DFT results

When IrMgIn3 (No. 221) is calculated with GW (G0W0@PBEsol), the density of states within about 0.2 eV of the Fermi energy is 0.382 states/eV per atom.
We ran HSE06 on Ca3Al3Sn2VO14 (P321) and found that its calculated bandgap is 3.23 eV.